Q: What does ωB97X-D3(BJ) give for the protolytic elimination of HCl from SiHCl₃ + CH₃CH(CH₃)OH to form SiHCl₂OCH(CH₃)₂ in the gas phase?
A: The length of the newly formed Si–O bond in the first product is 1.61 Å, the MBO(Si–O) for the new bond in the first product is 1.27, the Hirshfeld stockholder charge on the first product's silicon atom is 0.41 e, the r(H–Cl) for the bond formed in the second product is 1.28 Å and the Mayer bond order of the new H-Cl bond in the second product is 0.99.

Task: estimate the optB88-vdW//r²SCAN+rVV10 result for the reaction Mo(MeCp)(CO)2(NO) → Mo(MeCp)(CO)(NO)* + CO (Mo(MeCp)(CO)2(NO) = dicarbonyl(methylcyclopentadienyl)(nitrosyl)molybdenum) at a full inhibitor layer of aniline (bound by aniline + OH* → C6H6N* + H2O; 4.5 per nm²), less one molecule per cell, on amorphous Al₂O₃ surface bearing 7.2 OH groups per nm² (in-plane cell area 1.11 nm²) (remark: not checked against measurements; one patch of a glass that a learned potential made; the slab has a lower form).
Answer: energy of the separated products relative to the separated reactants 1.82 eV

Q: What does optB88-vdW//r²SCAN+rVV10 give for the reaction Mo(C6H6)2 → C12H11Mo* + H* (by C-H scission) on clean Co(0001) (in-plane cell area 0.84 nm²) (remark: r2SCAN+rVV10 missed its lab check on barriers; a higher saddle may lie on the way; crowded by its periodic images; the adsorbed molecule has a nearly broken bond)?
A: The activation barrier relative to the adsorbed state is 1.02 eV.

Task: estimate the HSE06 on r²SCAN+rVV10 geometries result for monolayer H-MoTe2 on a polar monolayer of α-In2Se3-type Ga2S3 (1×1 on 1×1 cells, the polar layer strained to fit, the polar layer's dipole away from H-MoTe2, which lies on its sixfold side) (remark: not checked against measurements).
Answer: calculated E_gap 0.60 eV

Task: estimate the r2SCAN meta-GGA result for Si substituting for W in W₂C in P3̄1m (element-rich limits at μ_i = μ_i(pure element) or where a vacancy formation energy reaches zero, other compounds neglected) (remark: not checked against measurements).
Answer: defect formation energy of dissolved Si, W-rich chemical potentials, bulk Si reference 1.94 eV and defect formation energy of dissolved Si, C-rich chemical potentials, bulk Si reference 1.90 eV

Task: estimate the r2SCAN meta-GGA result for Si substituting for Sc at the Al₃Sc(111)/N-terminated TiN(111) coincidence interface (solute replacing the most compressed Sc atom, one per 0.87 nm², 1:4 surface-cell coincidence, 0° rotation, strain on TiN -3.4% and -3.4%) (remark: not checked against measurements; an idealized interface, with no sites tried inside the TiN).
Answer: E_seg relative to a substitutional site in bulk Al₃Sc (negative if bound) -0.69 eV

Task: estimate the r²SCAN-D4//ωB97X-D3(BJ) result for the gas-phase ion-pair formation e⁻ + NbO(OH)2 → Nb(OH)2⁺ + O⁻ + e⁻ (remark: not checked against measurements).
Answer: thermochemical threshold E_th(0 K) 13.25 eV

Task: estimate the HISS result for interstitial Zn in diamond-cubic Ge in Fd-3m (net spin 1 μB at charge +1 and 0 μB at charge 0) (remark: such values missed their lab check).
Answer: reorganisation energy λ for q = +1, starting at the q = 0 equilibrium geometry 0.01 eV, Huang–Rhys factor in charge state +1, starting from the geometry of charge state 0 0.58, ħΩ (charge +1, +1/0 configuration coordinate) 21 meV, reorganisation energy λ for q = 0, starting at the q = +1 equilibrium geometry 0.01 eV, Huang–Rhys factor in charge state 0, starting from the geometry of charge state +1 0.57 and ħΩ (charge 0, +1/0 configuration coordinate) 21 meV

Q: What does ωB97M-V//ωB97X-D3(BJ) give for the gas-phase protolysis Ir(MeCp)(cod) + HCl → Ir(cod)Cl + MeCpH (MeCpH: 1-methylcyclopentadiene, cod: 1,5-cyclooctadiene) (remark: this method missed its lab check on activation energies; the saddle lies below the separated products)?
A: The enthalpy barrier at 298 K with respect to the free reactants on the singlet potential energy surface is 100.1 kJ mol⁻¹.

Q: What does r²SCAN-D4//ωB97X-D3(BJ) give for gaseous SiCl(OH)2 (name: chlorodihydroxosilicon) (remark: not checked against measurements)?
A: The vertical ionization potential is 8.63 eV, the adiabatic IP is 7.28 eV, the vertical EA is 0.84 eV, the adiabatic EA is 1.77 eV and the VDE (anion) is 2.98 eV.

Q: What does r²SCAN + Boltzmann transport with a constant relaxation time give for Sn₂Al₂Ba₃ in Immm (r2SCAN-optimized geometry with lattice parameters a < b < c) (remark: this method missed its lab check on Hall coefficients for a constant mean free path; the mean Hall coefficient's sign depends on the scattering that is assumed; so anisotropic that a polycrystal's value can lie far from the mean)?
A: The initial slope dρ_H/dB of the ordinary Hall resistivity for B ∥ a at 295 K (negative if electron-like) is 26.9 ×10⁻¹⁰ m³/C, the ordinary Hall effect (OHE) coefficient in a weak b-axis magnetic field at 295 K (negative for electrons) is -13.2 ×10⁻¹⁰ m³/C, the ordinary Hall resistivity per unit field ρ_H/B at 295 K for weak B along c (negative for electron-like conduction) is 6.51 ×10⁻¹⁰ m³/C and the orientation-averaged normal Hall coefficient at 295 K (low field, negative for n-type conduction) is 6.72 ×10⁻¹⁰ m³/C.

Task: estimate the r²SCAN ΔSCF result for an In atom (neighbours O at 2.13, 2.21, 2.23, 2.26 and 2.31 Å; H at 1.82 Å; nearest metal In at 3.06 Å; 1.82 Å from the defect) at interstitial H (charge -1; as H on metal; nearest metals In at 1.8 Å, In at 2.1 Å, Ga at 3.3 Å, Zn at 3.4 Å and In at 3.6 Å) in amorphous In-Ga-Zn oxide (In:Ga:Zn = 2:2:1) (remark: not checked against measurements; a learned potential made the glass; usually not the lowest form at this charge; without the cell's charged background, about 0.2 eV higher per unit of positive charge).
Answer: In 3d core-level shift (CLS) from the mean In binding energy in the pristine film -0.21 eV